compound; case; theory; remark; mean Cu-H bond length at the interface with the substrate, added-atom bonds only [Å]
Pmmn Cu3Al(100) with one adsorbed H atom per cell; 92 Å² surface cell, with the a axis shorter than b; r2SCAN; -; 1.73
(110) surface of fcc copper covered by an ordered hydrogen overlayer of one atom per primitive surface cell; (1×1) slab; r2SCAN; the layer's order was imposed; 1.61